HSE06 gives monoclinic ZrSn2Se4 (space group C2/m, no. 12) a theoretical smallest direct band-gap energy Eg,dir of 1.19 eV.

HSE06 predicts that triclinic Cs5CuNi2Al2O10 (space group P1, no. 1) has an average volume per atom of 21.2 Å^3/atom.